First-principles data

| crystal | symmetry | system | functional | remark | result | expt. |
|---|---|---|---|---|---|---|
| Ru | P63/mmc | (20-21) surface, unreconstructed, terrace ending in a close pair of planes, vicinal to (10-11), lowest-energy edge termination in PBEsol, whose least coordinated atom is Ru with 8 neighbours | LDA on rescaled PBEsol geometries | not checked against measurements | work function 5.20 eV | Ru (hcp, P63/mmc): work function = 4.52 eV (photoelectric) |
| hydrogen at the Σ17 (410)[001] symmetric tilt boundary in face-centered cubic copper | - | 0.79 nm² per solute atom | RPBE | only its sign in r2SCAN was checked against measurements | Rice-Wang change in the work of separation per solute atom (negative if embrittling) (solute at its most stable site on either fracture surface) -0.37 eV | - |
| vacuum-separated ZrO2 (110) slab containing 7 cation planes and constructed from the tetragonal structure (space group P42/nmc) | - | Miller indices referred to a 3.6 × 3.6 × 5.2 Å cell, clean surface | r²SCAN+rVV10 | not checked against measurements; it may have no barrier to the lower form; only metastable | effective coordination number in cation layer 1 (counted from the surface, mean of both faces) 4.8; effective coordination number in cation layer 2 (counted from the surface, mean of both faces) 6.3; effective coordination number in cation layer 3 (counted from the surface, mean of both faces) 6.6; effective coordination number in cation layer 4 (counted from the surface, mean of both faces) 6.6 | - |
| the gas-phase dissociative ionization e⁻ + Li(O2CH) → Li + O2CH⁺ (rearranged) + 2 e⁻ | - | - | B2GP-PLYP-D3(BJ)//ωB97X-D3(BJ) | not checked against measurements | thermochemical threshold energy at 0 K 12.78 eV | - |
| amorphous In-Zn oxide (In:Zn = 1:3) | - | metal with a share of the trapped electrons at an O vacancy (charge 0) | HSE06 on r²SCAN geometries | such values missed their lab check; a learned potential made the glass; some sites may ionize in a larger cell; some sites aren't minima in HSE06; some sites include a lasting rearrangement of the glass | size of the quadrupole coupling C_Q of ⁶⁷Zn (mean over 8 sites where that is Zn) 18.6 MHz; size of the quadrupole coupling C_Q of ⁶⁷Zn (lowest of 8 sites where that is Zn) 11.3 MHz; size of the quadrupole coupling C_Q of ⁶⁷Zn (highest of 8 sites where that is Zn) 40.0 MHz; scatter (1σ) of the size of the quadrupole coupling C_Q of ⁶⁷Zn (over 8 sites where that is Zn) 9.2 MHz | - |
| gaseous RuH(PF3)4⁻ | - | singlet, anion of: hydridotetrakis(trifluorophosphine)ruthenium | ωB97X-D3(BJ) | - | Hirshfeld charge on the Ru atom -0.13 e; Hirshfeld charge on the H atom -0.08 e; least positive Hirshfeld charge on one trifluorophosphine ligand -0.21 e; most positive Hirshfeld charge on one trifluorophosphine ligand -0.15 e | - |
| the gas-phase reaction Ta(OEt)5 + NH3 → Ta(NH2)(OEt)4 + EtOH | - | - | transition-state theory on ωB97M-V//PBE0-D3(BJ) | not checked against measurements; the saddle lies below the separated products; the barrier from the reactants' complex may be much higher | log10 of the rate per molecule in s⁻¹ under 100 Pa of the co-reactant (200 °C) 0.2; log10 of the rate per molecule in s⁻¹ under 100 Pa of the co-reactant (300 °C) 0.5; log10 of the rate per molecule in s⁻¹ under 100 Pa of the co-reactant (400 °C) 0.8 | - |
| Ge(001)-(2×1):H surface, apart from the reacting sites | - | reaction Br* + H* → HBr(g) (recombinative desorption) at neighbouring atoms of two dimers in one row (Ge-Br and Ge-H), slab model with a 2.56 nm² lateral cell | HSE06-D3(BJ)//r²SCAN+rVV10 | r2SCAN+rVV10 missed its lab check on barriers; no saddle was found | activation barrier 2.58 eV | - |
| bare RuAl(110) surface | - | surface Ru atom (bonded to 6 Al and 4 Ru, and to 2 Cl of the adsorbate; 0.2 Å above the adsorbate-free surface's top heavy atom) beside reacted InCl3 (split into ClIn (on Ru) and 2 × Cl (on Al and Ru)), coverage = 1.00/nm2 | r²SCAN ΔSCF on r²SCAN+rVV10 geometries | its lab check passed, but had no case like this; other products may be lower | core-level Ru 3d5/2 binding-energy shift (relative to the substrate's own line) 0.20 eV; initial-state part of the Ru 3d5/2 shift (relative to the substrate's own line) 0.38 eV; final-state (screening) part of the Ru 3d5/2 shift (relative to the substrate's own line) -0.18 eV | - |
| gas-phase electron-impact dissociative ionization LaOBr + e⁻ → O⁺ + LaBr + 2e⁻ | - | - | PBE0-D3(BJ)//ωB97X-D3(BJ) | not checked against measurements; a ground state's spin is unsure | thermochemical threshold energy at 0 K 21.34 eV | - |
| bilayer of a-Al2O3 on top of a-InGaZn4O7 | - | mean line of the regular Al atoms inside the amorphous Al2O3 in a stack | PBEsol ΔSCF on HSE06 geometries | one small model of the interface | core-level Al 2p binding energy (from the valence band maximum of amorphous InGaZn4O7, calibrated to one measured line) 73.05 eV | - |
| gas-phase dissociation Hdmae⁺ → (CH3)2NCH2CH2⁺ (rearranged) + OH | - | parent molecule: 2-dimethylaminoethanol | ωB97M-V//ωB97X-D3(BJ) | not checked against measurements | dissociation energy at 0 K 1.13 eV | - |
| InGaZnO4 | P2/m | Sn on Ga's site next to a vacancy of O, with its cations ordered, on the O site with 1 Ga + 3 In neighbours at a mean 2.15 Å, net spin 0 μB at charge +3 and 1 μB at charge +2, in a metastable form at charge +2 | HSE06 hybrid DFT | one charge is never the lowest (negative U); the pair isn't bound at some charges | transition level above valence band (+3/+2) 1.64 eV; transition level below conduction band (+3/+2) 1.38 eV | - |
| COH adspecies on the Si termination of tetragonal WSi2(112) | - | - | rev-vdW-DF2 | - | net Bader charge on the adsorbate -1.53 e; work function change on adsorption (one adsorbate per 1.24 nm²) 0.02 eV; highest harmonic wavenumber of the adsorbate 3580 cm-1 | - |
| HfZrO4 | Pc | F dopant on an O site paired with a Si dopant on a Hf site (F_O–Si_Hf), polar orthorhombic phase, Hf and Zr in alternate (001) planes, charge -1, on the O site with 2 Hf at 2.13 to 2.25 Å and 2 Zr at 2.13 to 2.26 Å, atom: F with 1 Hf at 2.10 Å, 2 Zr at 2.17 to 2.35 Å and 3 O at 2.43 to 2.51 Å, part of the defect | r²SCAN ΔSCF | such values missed their lab check, which had only other elements | core-level F 1s binding-energy shift (relative to F on O's site at charge +1) -0.83 eV; initial-state part of the F 1s shift (relative to F on O's site at charge +1) -0.70 eV; final-state (screening) part of the F 1s shift (relative to F on O's site at charge +1) -0.13 eV | - |
| interstitial O at the Σ7 (321)[-111] symmetric tilt grain boundary in bcc W | - | one O atom per 0.38 nm² of GB area, tension normal to the GB at 0 K, lateral lattice parameters fixed, 60-site bicrystal, minimum width 5.5 Å, GB spacing 13 Å | r2SCAN meta-GGA | not checked against measurements; usually a few % past an instability | ideal tensile strength (the highest normal stress) 28.4 GPa | - |
| ZnO (P63mc) with I on 6.25% of the O sites (2.6×10²¹ cm⁻³) | - | periodic array of neutral dopants, at the undoped r2SCAN lattice, no spin-orbit coupling | r2SCAN meta-GGA | the same calculation in HSE06 missed its lab check | rise of the absorption edge (undoped host with as many electrons in rigid bands) 1.998 eV; optical effective mass (undoped host with as many electrons in rigid bands) 0.584 m_e; unscreened plasma energy (undoped host with as many electrons in rigid bands) 2.50 eV | - |
| bare Re(0001) | - | surface Re atom (bonded to 9 Re; level with the surface's top heavy atom; one of 16 alike) | PBEsol ΔSCF on r²SCAN+rVV10 geometries | - | core-level Re 4f7/2 binding energy (from the Fermi level, calibrated to one measured line) 40.22 eV; core-level Re 4f7/2 binding-energy shift (relative to the substrate's own line) -0.22 eV | - |
| CH2CCHC(CH2)O on a NiSi(010) surface terminated by both Ni and Si atoms (indexed with b < a < c) | - | - | rev-vdW-DF2 | - | net Bader charge on the adsorbate -2.16 e; work function change on adsorption (one adsorbate per 1.16 nm²) -0.51 eV; highest harmonic wavenumber of the adsorbate 3148 cm-1 | - |
| reaction MoH2Cp2(g) + 10 HCOOH(g) → Mo(s) + 20 CO(g) + 16 H2(g) | - | - | r²SCAN+rVV10//rev-vdW-DF2 | this method missed its lab check, putting depositions too far uphill | electronic reaction energy 25.70 eV; reaction free energy with each gas at 1 bar (200 °C) 5.05 eV; reaction free energy with each gas at 1 bar (300 °C) 1.58 eV; reaction free energy with each gas at 1 bar (400 °C) -1.92 eV | - |
| 4H-SiC | - | Cr dopant on a Si site (Cr_Si), Si(k) site, total magnetization 2 μ_B (q = 0) and 3 μ_B (q = -1) | HISS | such values missed their lab check | relaxation energy (charge 0, from the geometry of charge -1) 0.44 eV; Huang Rhys factor (charge 0, from the geometry of charge -1) 5.8; effective phonon energy (charge 0, along the 0/-1 configuration coordinate) 70 meV; relaxation energy (charge -1, from the geometry of charge 0) 0.47 eV; Huang Rhys factor (charge -1, from the geometry of charge 0) 6.1; effective phonon energy (charge -1, along the 0/-1 configuration coordinate) 70 meV | - |
| Ni substituted for one Mo atom 2.3 Å beneath the Mo/Si-terminated tetragonal MoSi2(110) surface | - | - | BEEF-vdW on rescaled rev-vdW-DF2 geometries | the same calculation in rev-vdW-DF2 missed its lab check on pure metals | substitution energy (Ni taken from ferromagnetic solid Ni, Mo returned to solid Mo) 1.96 eV; segregation energy (from the like site 4.6 Å deep, negative if this site is favored) -0.20 eV | - |
| first transition structure for hydrolytic scission of the Si-C bond of Si(NH2)3-CH2SiH3, a molecular model of SiCN, in water | - | 3 further explicit waters, in pure water, associative path; at this point: Si-O forms | ωB97M-V/SMD//B3LYP-D4 | - | Si-C Wiberg bond order (bond to the leaving group) 0.78; intrinsic atomic orbital charge on the central Si 1.66 e; intrinsic atomic orbital charge on the leaving C -1.10 e; Si-O Wiberg bond order (forming bond) 0.14 | - |
| MoC | P-6m2 | Al dissolved, Δμi ≤ 0 and vacancy E_f ≥ 0 as the only bounds on the rich limits, no limits from other compounds | PBEsol on r²SCAN geometries | the same calculation in r2SCAN missed its lab check | equilibrium activation energy of diffusion by Mo vacancies, from its most stable site (Mo-rich) 8.64 eV; equilibrium activation energy of diffusion by Mo vacancies, from its most stable site (C-rich) 8.19 eV | - |
| gas-phase dissociative electron attachment e⁻ + BEt → B⁻ + C2H5 | - | - | ωB97M-V//ωB97X-D3(BJ) | not checked against measurements | thermochemical threshold energy at 0 K 3.51 eV | - |
| amorphous oxide with a metal composition of In:Ga:Zn = 1:3:6 | - | O atom (bonded to 1 In, 1 Ga and 1 Zn; 2.88 Å from the defect) at an O vacancy (charge +2; the missing O was bonded to 1 Ga and 3 Zn; nearest metals Zn at 2.2 Å, Ga at 2.5 Å, Zn at 2.6 Å, Zn at 2.7 Å and Zn at 3.4 Å) | r2SCAN meta-GGA | such values missed their lab check; a learned potential made the glass | quadrupole coupling C_Q of ¹⁷O 5.79 MHz; field-gradient asymmetry η 0.75 | - |
| gaseous ZnEtPh | - | name: ethyl(phenyl)zinc | ωB97M-V//ωB97X-D3(BJ) | not checked against measurements; the ion is at best metastable | adiabatic electron affinity -0.26 eV; anion vertical detachment energy 0.53 eV | - |
| 3C-SiC (F-43m) with P on 6.25% of the C sites (3.0×10²¹ cm⁻³) | - | periodic array of neutral dopants, at the undoped r2SCAN lattice, no spin-orbit coupling | r2SCAN meta-GGA | not checked against measurements; the Fermi level is uncertain | Fermi level above the conduction band edge 0.884 eV | - |
| vacancy-compensated Sc-doped Pca2₁ Hf0.5Zr0.5O2, Sc on 6.25% of cation sites and vacancies on 1.56% of O sites | - | (001) layer, 0% biaxial strain, one quasi-random Hf15Zr15Sc2O63 structure, lowest polarization-inversion path found with no constraint on the path, 32 formula units | DFT-LDA | not checked against measurements; the path passes a structure below both polar states | switching barrier 32.6 meV per formula unit | - |
| H2O2 + Zn(OH)(OSn(OH)3)(H2O)2 → Zn(OH)(OOH)(H2O)2 + Sn(OH)4 in aqueous solution | - | undissociated solutes at 1 mol L⁻¹ in pure water, no explicit solvent molecules | ωB97M-V/SMD//B3LYP-D4 | checked against only a few measurements | Gibbs energy of reaction at 25 °C 2.2 kJ/mol; electronic energy of reaction 27.3 kJ/mol | - |
| low quartz (SiO2) | - | C dopant on a Si site paired with interstitial K (C_Si–K_i), charge +1, C1 symmetry, atom: the defect's C, with 4 O and 1 K as neighbours | r2SCAN meta-GGA | may depend on the cell's size and k-points | on-site force constant (stiffest axis, with all other atoms held) 48.6 eV/Å²; on-site force constant (middle axis, with all other atoms held) 37.3 eV/Å²; on-site force constant (softest axis, with all other atoms held) 29.2 eV/Å² | - |
| amorphous HfO2 with 6.7 OH per nm² | - | reaction O-H* + MoO2Cl2 → O-MoO2Cl* + HCl (first ligand exchange), 1.19 nm² cell | HSE06-D3(BJ)//r²SCAN+rVV10 | r2SCAN+rVV10 missed its lab check on barriers; one patch of a glass that a learned potential made; the saddle may be that of another motion | activation barrier (from the adsorbed state) 0.82 eV; transition-state energy (relative to the separated reactants) -1.06 eV | - |